| Crystal | Space group | Case | Theory | Remark | Result |
|---|---|---|---|---|---|
| baddeleyite-type hafnium(IV) oxide | - | pair made of substitutional scandium on the hafnium site and hydrogen in an interstitial position (Sc$_{Hf}$–H$_{i}$), charge -1, spin 1/2, about C1 symmetry, nucleus: Sc with 7 O at 2.10 to 2.23 Å and 1 H at 2.38 Å, part of the defect, 4.14 Å from the atom with the most spin | hybrid DFT (HSE06) | this charge is never the stable one | integrated spin magnetization in the atom's Voronoi volume 0.011 electrons; d-orbital spin population in the atom's PAW sphere 0.011 electrons |
| 3C-SiC | F-43m | B on C's site next to N on C's site, 3C polytype, charge +1, spin 1/2, about Cs symmetry, nucleus: Si with 4 C at 1.88 to 1.90 Å, 4.76 Å from the atom with the most spin, mean of 2 alike | DD-PBE0 on HSE06 geometries | - | integrated spin magnetization in the atom's Voronoi volume 0.012 electrons |